Relaxed structures from a DFT study of Te on Sb's site at the Sb core of the 30° Shockley partial in AlSb (F-43m)

They can include metastable forms and reference structures, such as a clean host or a free molecule. Learned potentials proposed many of the starting structures, and made any amorphous part.

The defect in the dipole's cell (Al288Sb287Te, charge +1, net moment 0.6 μB), relaxed in r2SCAN:
576
Lattice="23.3494 -21.4254 1.0394 22.1577 21.4254 -0.9375 0 0 17.4789" pbc="T T T"
Sb 13.613 10.249 -0.401
Al 16.155 11.13 -0.265
Al 31.298 11.149 -0.327
Sb 18.727 6.681 -0.214
Sb 26.313 6.671 -0.179
Al 21.257 7.562 -0.178
Al 28.828 7.559 -0.237
Sb 21.23 10.238 -0.193
Sb 28.794 10.232 -0.241
Al 23.756 11.124 -0.187
Sb 16.183 13.813 -0.236
Al 18.722 14.697 -0.16
Al 26.281 14.693 -0.18
Al 18.793 4.007 -0.142
Al 26.388 3.998 -0.118
Sb 23.761 13.802 -0.148
Sb 18.792 17.375 -0.064
Sb 26.316 17.371 -0.094
Al 16.477 0.448 0.034
Al 24.002 0.435 0.038
Al 21.33 18.282 -0.038
Sb 13.978 -0.473 0.092
Al 14.116 -3.148 0.279
Al 29.272 -3.119 0.253
Sb 31.913 -7.563 0.42
Sb 34.464 -3.912 0.416
Al 11.665 -6.787 0.501
Al 34.445 -6.617 0.523
Sb 11.657 -4.134 0.506
Sb 9.136 -7.618 0.646
Al 6.668 -3.146 0.779
Al 37.023 -3.071 0.909
Sb 6.779 -0.458 0.98
Al 4.307 0.476 1.047
Sb 44.896 -0.463 1.173
Al 42.398 0.448 1.238
Sb 4.617 3.139 1.321
Sb 37.196 -0.411 1.375
Al 7.183 4.008 1.399
Sb 7.243 6.687 1.499
Al 37.58 4.078 1.616
Sb 37.624 6.739 1.659
Al 9.794 7.545 1.697
Sb 12.413 3.057 1.833
Sb 35.074 3.253 1.813
Al 32.589 7.621 1.806
Sb 32.569 10.282 1.832
Al 12.345 11.17 1.759
Sb 14.902 6.669 1.867
Sb 30.096 6.68 1.94
Sb 17.427 10.241 1.933
Al 14.953 3.988 1.952
Al 30.162 4.004 2.006
Sb 22.526 6.672 2.014
Al 17.441 7.56 1.957
Al 25.048 7.557 2.006
Sb 25.015 10.232 1.994
Al 19.961 11.126 1.989
Al 27.534 11.118 1.952
Sb 19.978 13.806 2.028
Sb 27.525 13.792 1.99
Al 22.507 14.697 2.046
Sb 32.744 -0.456 2.119
Sb 20.073 3.115 2.064
Sb 27.655 3.107 2.07
Al 22.597 3.998 2.079
Sb 22.564 17.376 2.141
Al 25.089 18.284 2.116
Sb 25.304 -0.459 2.216
Al 20.217 0.445 2.225
Al 27.815 0.435 2.18
Te 10.34 -0.649 2.259
Sb 17.699 -0.449 2.26
Al 12.755 0.432 2.286
Sb 20.402 -18.297 2.396
Al 22.922 -17.389 2.357
Sb 22.995 -14.714 2.443
Al 22.994 -6.688 2.446
Sb 22.931 -4.014 2.37
Al 17.867 -3.12 2.391
Al 25.453 -3.13 2.378
Al 17.975 -13.804 2.506
Al 25.523 -13.822 2.453
Sb 17.981 -11.134 2.531
Sb 25.55 -11.145 2.482
Al 28.083 -10.262 2.53
Al 20.497 -10.247 2.482
Sb 20.474 -7.574 2.461
Sb 28.075 -7.584 2.499
Al 15.417 -6.698 2.539
Sb 15.362 -4.022 2.477
Sb 30.566 -4.014 2.479
Al 33.091 -3.08 2.532
Al 30.608 -6.691 2.58
Al 35.056 0.715 2.625
Sb 33.168 -11.183 2.688
Al 12.932 -10.274 2.666
Sb 12.912 -7.605 2.692
Sb 35.716 -7.557 2.739
Al 10.389 -3.264 2.699
Al 7.88 -6.75 2.851
Sb 7.879 -4.08 2.932
Al 38.264 -6.704 2.978
Sb 38.324 -4.023 3.071
Al 40.886 -3.146 3.166
Sb 3.096 -0.458 3.233
Al 8.095 0.462 3.168
Al 0.599 0.458 3.298
Sb 41.152 -0.476 3.403
Al 38.653 0.397 3.513
Sb 8.491 3.092 3.587
Sb 38.804 3.097 3.752
Sb 11.071 6.616 3.917
Al 36.367 7.615 3.859
Al 11.072 3.914 3.956
Al 33.871 4.179 4.006
Sb 33.831 6.817 3.998
Al 13.607 7.55 4.028
Sb 13.611 10.246 3.969
Al 31.31 11.136 4.039
Al 28.834 7.566 4.129
Sb 28.798 10.238 4.127
Al 16.15 11.134 4.106
Sb 16.173 13.819 4.137
Sb 16.255 3.108 4.175
Sb 31.429 3.105 4.178
Al 18.789 4 4.231
Al 26.388 3.997 4.248
Sb 18.723 6.675 4.156
Sb 26.319 6.671 4.187
Al 21.254 7.559 4.192
Sb 21.229 10.236 4.175
Al 23.755 11.123 4.182
Sb 23.764 13.802 4.221
Al 18.713 14.697 4.215
Al 26.285 14.693 4.192
Al 31.524 0.408 4.329
Sb 23.875 3.108 4.272
Sb 18.773 17.376 4.317
Sb 26.328 17.372 4.279
Al 21.309 18.281 4.337
Sb 21.525 -0.453 4.399
Sb 29.024 -0.463 4.408
Al 16.416 0.444 4.436
Al 24.034 0.437 4.387
Sb 24.167 -18.289 4.538
Al 21.658 -3.124 4.543
Al 19.146 -17.399 4.594
Al 26.704 -17.384 4.551
Sb 26.783 -14.709 4.641
Al 21.735 -13.822 4.634
Sb 24.262 -7.58 4.639
Al 19.21 -6.69 4.645
Sb 19.146 -4.017 4.571
Sb 26.733 -4.024 4.585
Al 29.259 -3.125 4.628
Sb 13.893 -0.475 4.554
Sb 19.217 -14.72 4.674
Al 29.324 -13.825 4.712
Sb 21.755 -11.145 4.664
Sb 29.361 -11.142 4.729
Al 16.721 -10.253 4.725
Al 24.279 -10.255 4.663
Sb 16.697 -7.582 4.707
Al 26.792 -6.698 4.669
Al 14.105 -3.145 4.67
Sb 14.213 -11.153 4.819
Al 31.902 -10.254 4.847
Sb 31.917 -7.559 4.789
Sb 34.483 -3.91 4.78
Al 11.636 -6.715 4.884
Al 34.451 -6.616 4.889
Sb 11.608 -4.026 4.923
Sb 9.134 -7.621 5.018
Al 6.69 -3.161 5.166
Al 35.111 0.714 5.241
Al 37.063 -3.103 5.258
Sb 6.899 -0.481 5.35
Al 4.395 0.464 5.41
Sb 44.827 -0.461 5.561
Al 42.327 0.45 5.641
Sb 37.428 -0.477 5.722
Sb 4.628 3.134 5.688
Al 7.186 4.009 5.765
Sb 7.245 6.689 5.861
Al 37.605 4.079 5.951
Sb 37.632 6.739 6.022
Sb 35.116 3.23 6.137
Al 9.794 7.55 6.065
Al 12.344 11.173 6.128
Sb 12.398 3.044 6.218
Sb 14.898 6.662 6.239
Al 32.582 7.626 6.21
Sb 32.568 10.283 6.217
Al 14.945 3.978 6.327
Al 30.151 4.007 6.343
Sb 30.09 6.682 6.308
Al 17.437 7.556 6.326
Sb 17.425 10.237 6.299
Al 27.531 11.108 6.323
Sb 20.084 3.115 6.43
Sb 27.647 3.106 6.439
Al 22.606 3.999 6.447
Sb 22.529 6.672 6.381
Al 25.051 7.554 6.372
Sb 25.012 10.228 6.363
Al 19.96 11.122 6.357
Sb 19.979 13.801 6.394
Sb 27.516 13.778 6.364
Al 22.507 14.695 6.413
Sb 32.958 -0.396 6.475
Sb 22.562 17.373 6.502
Al 25.083 18.285 6.48
Sb 17.771 -0.458 6.582
Sb 25.273 -0.463 6.6
Al 20.268 0.446 6.568
Al 27.773 0.433 6.577
Al 22.909 -17.387 6.731
Sb 22.927 -4.017 6.742
Al 25.448 -3.132 6.749
Sb 20.385 -18.296 6.77
Sb 22.989 -14.711 6.814
Al 25.517 -13.814 6.825
Sb 20.473 -7.575 6.833
Al 22.992 -6.69 6.817
Sb 15.39 -4.044 6.832
Sb 30.59 -3.991 6.843
Al 17.888 -3.129 6.751
Al 12.655 0.42 6.786
Al 17.981 -13.803 6.871
Sb 17.982 -11.133 6.902
Sb 25.55 -11.137 6.852
Al 28.084 -10.253 6.903
Al 20.498 -10.248 6.853
Sb 28.084 -7.572 6.869
Al 15.433 -6.717 6.899
Al 30.619 -6.674 6.947
Al 33.122 -3.046 6.889
Al 12.941 -10.303 7.012
Sb 12.935 -7.646 7.008
Sb 33.167 -11.18 7.056
Sb 35.711 -7.555 7.111
Al 7.87 -6.772 7.227
Al 10.372 -3.281 7.203
Sb 7.864 -4.112 7.327
Al 38.257 -6.699 7.359
Sb 38.305 -4.016 7.468
Al 40.863 -3.135 7.548
Sb 3.098 -0.455 7.561
Al 0.608 0.463 7.632
Al 7.996 0.487 7.617
Sb 10.366 -0.665 7.826
Sb 41.056 -0.456 7.822
Al 38.548 0.474 7.97
Sb 8.461 3.117 7.97
Sb 38.783 3.149 8.138
Al 36.368 7.602 8.227
Al 11.057 3.928 8.325
Sb 11.066 6.627 8.287
Sb 13.612 10.25 8.337
Al 33.868 4.053 8.351
Sb 33.856 6.723 8.357
Al 13.605 7.556 8.396
Al 31.297 11.135 8.412
Sb 16.281 3.114 8.538
Sb 31.392 3.13 8.537
Sb 18.732 6.685 8.524
Al 28.827 7.553 8.503
Sb 21.23 10.239 8.546
Sb 28.792 10.225 8.498
Al 16.153 11.13 8.474
Sb 16.181 13.812 8.503
Al 31.604 0.468 8.618
Sb 23.876 3.106 8.644
Al 18.805 4.012 8.596
Al 26.389 3.997 8.62
Sb 26.312 6.669 8.559
Al 21.261 7.564 8.56
Al 23.755 11.122 8.552
Sb 23.755 13.799 8.592
Al 18.719 14.696 8.579
Al 26.274 14.687 8.561
Sb 26.299 17.364 8.648
Sb 29.095 -0.453 8.745
Sb 18.786 17.375 8.675
Al 21.322 18.282 8.703
Sb 14.122 -0.495 8.841
Sb 21.508 -0.453 8.783
Al 24.015 0.435 8.772
Al 16.577 0.456 8.769
Sb 24.169 -18.287 8.902
Al 26.706 -17.382 8.916
Sb 19.145 -4.019 8.946
Al 21.656 -3.125 8.916
Al 19.143 -17.391 8.973
Sb 19.214 -14.713 9.048
Sb 26.783 -14.707 9.006
Al 21.733 -13.818 9.007
Sb 21.756 -11.141 9.036
Al 24.28 -10.252 9.035
Sb 24.266 -7.575 9.01
Al 19.205 -6.693 9.018
Al 26.796 -6.691 9.038
Sb 26.741 -4.015 8.953
Al 14.146 -3.176 9.027
Al 29.271 -3.12 8.992
Al 29.326 -13.832 9.08
Sb 29.361 -11.148 9.099
Al 16.715 -10.262 9.096
Sb 16.693 -7.591 9.083
Sb 14.202 -11.158 9.191
Al 31.899 -10.254 9.216
Sb 31.912 -7.559 9.159
Al 11.689 -6.876 9.234
Sb 11.717 -4.246 9.244
Sb 34.464 -3.911 9.155
Al 34.444 -6.615 9.262
Sb 9.139 -7.635 9.386
Al 6.645 -3.152 9.527
Al 37.023 -3.069 9.648
Sb 6.696 -0.462 9.722
Al 4.248 0.489 9.801
Sb 44.882 -0.462 9.915
Al 42.387 0.45 9.98
Sb 37.196 -0.409 10.114
Sb 4.608 3.146 10.065
Al 7.179 4.012 10.151
Sb 7.239 6.692 10.241
Al 37.579 4.08 10.358
Sb 37.622 6.741 10.403
Al 9.79 7.554 10.437
Al 32.588 7.614 10.546
Al 12.344 11.173 10.497
Sb 12.446 3.076 10.557
Sb 35.074 3.254 10.553
Sb 14.914 6.684 10.603
Sb 32.571 10.272 10.572
Al 14.975 4.007 10.685
Al 30.16 4 10.746
Sb 30.095 6.675 10.68
Al 17.451 7.57 10.695
Al 25.051 7.557 10.745
Sb 17.431 10.248 10.671
Sb 25.015 10.231 10.733
Al 19.964 11.13 10.728
Al 27.533 11.114 10.691
Sb 27.524 13.785 10.727
Sb 10.446 -0.678 10.762
Sb 20.084 3.117 10.801
Sb 27.654 3.105 10.81
Al 22.605 4.001 10.817
Sb 22.53 6.675 10.753
Sb 19.977 13.808 10.768
Al 22.505 14.698 10.786
Sb 32.741 -0.456 10.859
Al 27.813 0.433 10.922
Sb 22.556 17.375 10.881
Al 25.078 18.282 10.857
Sb 17.77 -0.454 10.994
Sb 25.301 -0.459 10.96
Al 12.835 0.448 10.955
Al 20.265 0.449 10.965
Sb 20.396 -18.295 11.136
Al 22.915 -17.385 11.099
Sb 22.931 -4.013 11.113
Al 17.892 -3.127 11.129
Al 25.454 -3.129 11.119
Sb 22.992 -14.711 11.184
Al 17.974 -13.805 11.247
Al 25.52 -13.819 11.195
Sb 25.547 -11.142 11.223
Al 20.497 -10.248 11.224
Sb 20.474 -7.574 11.204
Sb 28.073 -7.582 11.239
Al 22.994 -6.687 11.187
Sb 15.395 -4.045 11.216
Sb 30.564 -4.013 11.219
Sb 17.98 -11.135 11.275
Al 28.081 -10.26 11.272
Al 15.433 -6.718 11.277
Al 30.606 -6.69 11.32
Al 33.09 -3.08 11.272
Sb 33.166 -11.176 11.426
Al 12.945 -10.315 11.405
Sb 12.942 -7.66 11.425
Al 10.409 -3.299 11.358
Al 35.054 0.715 11.365
Sb 35.715 -7.555 11.478
Al 7.878 -6.757 11.586
Al 38.264 -6.702 11.717
Sb 7.89 -4.093 11.657
Sb 38.323 -4.022 11.811
Al 8.17 0.443 11.791
Al 40.884 -3.145 11.908
Sb 3.064 -0.46 11.982
Al 0.575 0.462 12.045
Sb 41.148 -0.475 12.147
Al 38.65 0.398 12.256
Sb 8.509 3.077 12.314
Sb 38.802 3.099 12.495
Sb 11.077 6.626 12.647
Al 36.367 7.615 12.608
Al 11.085 3.925 12.671
Al 33.871 4.178 12.748
Sb 33.831 6.817 12.74
Sb 13.614 10.253 12.707
Al 13.613 7.559 12.762
Al 16.153 11.138 12.845
Al 31.309 11.133 12.777
Sb 16.271 3.119 12.907
Sb 31.428 3.104 12.919
Sb 18.73 6.683 12.894
Sb 26.319 6.671 12.928
Al 21.26 7.564 12.931
Al 28.833 7.565 12.869
Sb 21.233 10.24 12.914
Sb 28.797 10.236 12.865
Al 23.759 11.127 12.921
Sb 16.174 13.823 12.877
Al 26.289 14.697 12.927
Sb 23.875 3.108 13.014
Al 18.801 4.008 12.967
Al 26.387 3.996 12.989
Sb 23.767 13.805 12.959
Al 18.714 14.7 12.955
Sb 26.339 17.378 13.009
Al 24.035 0.437 13.137
Al 31.522 0.408 13.07
Al 16.477 0.454 13.143
Sb 18.773 17.378 13.059
Al 21.31 18.282 13.08
Sb 13.984 -0.481 13.201
Sb 21.528 -0.451 13.159
Sb 29.021 -0.462 13.151
Sb 24.162 -18.286 13.278
Al 19.144 -17.397 13.337
Al 26.7 -17.381 13.294
Sb 19.151 -4.016 13.321
Sb 26.732 -4.023 13.327
Al 21.662 -3.123 13.288
Sb 19.216 -14.719 13.417
Sb 26.782 -14.706 13.383
Al 21.733 -13.82 13.376
Sb 21.753 -11.143 13.407
Al 24.278 -10.254 13.405
Sb 24.261 -7.578 13.382
Al 19.21 -6.689 13.391
Al 26.79 -6.697 13.411
Al 14.117 -3.155 13.386
Al 29.258 -3.125 13.37
Al 29.324 -13.826 13.456
Sb 29.361 -11.143 13.471
Al 16.721 -10.254 13.47
Sb 16.698 -7.584 13.458
Sb 31.917 -7.559 13.529
Sb 34.482 -3.91 13.52
Sb 14.213 -11.154 13.577
Al 31.902 -10.254 13.588
Al 11.652 -6.753 13.59
Al 34.451 -6.615 13.629
Sb 11.633 -4.08 13.581
Sb 9.137 -7.626 13.751
Al 6.702 -3.147 13.881
Al 37.063 -3.103 13.999
Sb 6.939 -0.462 14.021
Al 35.111 0.714 13.981
Al 4.417 0.461 14.123
Sb 44.824 -0.461 14.313
Al 42.323 0.45 14.388
Sb 4.638 3.131 14.421
Sb 37.427 -0.477 14.465
Al 7.203 3.993 14.493
Sb 7.252 6.677 14.597
Al 37.604 4.081 14.695
Sb 37.631 6.742 14.77
Al 9.799 7.545 14.802
Sb 12.426 3.089 14.93
Sb 35.116 3.231 14.878
Al 12.345 11.172 14.868
Sb 14.91 6.682 14.974
Sb 30.09 6.684 15.049
Al 32.582 7.631 14.951
Sb 17.431 10.246 15.038
Sb 32.567 10.29 14.958
Al 14.964 4.004 15.058
Al 30.151 4.009 15.084
Sb 22.529 6.673 15.122
Al 17.447 7.568 15.064
Al 25.05 7.555 15.112
Sb 25.013 10.229 15.102
Al 19.966 11.128 15.097
Al 27.531 11.11 15.061
Sb 19.985 13.806 15.133
Sb 27.518 13.78 15.1
Sb 32.958 -0.396 15.215
Sb 20.08 3.116 15.173
Sb 27.647 3.107 15.18
Al 22.603 3.999 15.189
Al 22.513 14.699 15.152
Sb 22.574 17.376 15.241
Al 25.099 18.287 15.213
Sb 17.74 -0.451 15.343
Sb 25.272 -0.462 15.349
Al 20.246 0.447 15.322
Al 27.772 0.434 15.321
Al 12.72 0.46 15.343
Sb 20.385 -18.296 15.511
Al 22.908 -17.387 15.473
Sb 22.926 -4.015 15.488
Al 17.877 -3.123 15.492
Al 25.447 -3.131 15.493
Sb 22.989 -14.711 15.555
Al 17.98 -13.801 15.615
Al 25.517 -13.814 15.566
Sb 17.981 -11.131 15.648
Sb 25.55 -11.138 15.593
Al 28.085 -10.253 15.644
Al 20.497 -10.246 15.596
Sb 20.471 -7.573 15.579
Sb 28.084 -7.573 15.609
Al 15.424 -6.705 15.642
Al 22.991 -6.689 15.56
Sb 15.376 -4.031 15.574
Sb 30.591 -3.991 15.583
Al 33.122 -3.046 15.629
Al 30.62 -6.674 15.688
Sb 33.169 -11.184 15.796
Al 12.934 -10.279 15.763
Sb 12.919 -7.614 15.764
Al 10.38 -3.293 15.819
Sb 10.382 -0.665 15.768
Sb 35.712 -7.556 15.851
Al 7.87 -6.766 15.958
Sb 7.869 -4.106 16.046
Al 38.258 -6.7 16.099
Sb 38.305 -4.017 16.208
Al 40.864 -3.135 16.29
Sb 3.133 -0.454 16.29
Al 8.082 0.475 16.324
Al 0.632 0.46 16.371
Sb 41.055 -0.458 16.566
Al 38.548 0.472 16.712
Sb 8.481 3.108 16.703
Sb 38.785 3.146 16.878
Sb 11.072 6.619 17.025
Al 36.364 7.615 16.971
Al 11.067 3.917 17.054
Al 33.869 4.056 17.091
Sb 33.855 6.727 17.098
Al 13.608 7.555 17.135
Sb 16.263 3.113 17.278
Sb 31.393 3.133 17.276
Al 31.607 0.47 17.357
Sb 23.873 3.107 17.386
Sb 21.49 -0.452 17.533
Sb 29.099 -0.452 17.484
Sb 24.177 -18.289 17.639
Al 19.144 -17.392 17.714
Al 26.715 -17.387 17.65
Sb 26.788 -14.711 17.744
Al 21.734 -13.819 17.748
Sb 24.268 -7.576 17.749
Sb 19.132 -4.012 17.69
Sb 26.743 -4.016 17.693
Al 21.647 -3.123 17.658
Sb 19.216 -14.715 17.788
Al 29.332 -13.838 17.815
Sb 29.364 -11.152 17.836
Sb 21.758 -11.143 17.776
Al 16.71 -10.252 17.839
Al 24.282 -10.252 17.774
Sb 16.682 -7.579 17.827
Al 19.197 -6.687 17.76
Al 26.797 -6.691 17.778
Sb 14.195 -11.14 17.94
Al 31.902 -10.258 17.955
